formula, space group, system, functional, remark, result
Li5SbO, F-43m, -, PBEsol, -, density 2.508 g/cm³; mean distance to the nearest neighbour 2.109 Å; lattice constant a 7.701 Å; mean distance from the Sb site to its 16 nearest neighbours 3.227 Å
NiIr3Si4, R3, using the Co3NiSi4 cell parameters, PBEsol, -, density of states within about 0.2 eV of the Fermi level 0.242 states/eV per atom
Sn3HfO8, Pmmm, -, PBEsol, -, hole mass (harmonic mean over directions) 1.525 m_e
InBN2, P3m1, -, HSEsol, -, calculated smallest direct gap 1.886 eV
AlTiO3, P63/mmc, -, SevenNet-0 (machine-learned potential), -, volume 11 Å³/atom
ordered Si0.125Ge0.875, P-43m, -, HSE06, -, calculated smallest direct gap 0.853 eV
Mn2FeCo, Pmm2, -1% uniaxial strain along [001], MACE-MPA-0 (machine-learned potential), -, volume 11 Å³/atom
Mg2Na2CS, P4mm, (001) in-plane biaxial strain of -1.5%, PW91, -, calculated smallest direct gap 0.959 eV
HfW3S8, P-6m2, using the W3VS8 cell parameters, rev-vdW-DF2, -, calculated band gap 0.0 eV
ZrSi7C8, P3m1, -, LDA, -, density 3.688 g/cm³; mean distance to the nearest neighbour 1.897 Å; lattice constant a 3.106 Å; lattice constant c 20.69 Å; mean distance from the Zr site to its 4 nearest neighbours 2.099 Å
ordered Rb1.5K1.5AgO, P4mm, -, r2SCAN, doubtful: it includes the strain energy of another functional's geometry, energy relative to the P-4m2 order -0.700 meV/atom
VTa3O10, Pm, (100) in-plane biaxial strain of +1.5%, r2SCAN, -, "energy relative to the unstrained cell 8.201 meV/atom; mean in-plane stress, positive in tension 6.350 GPa"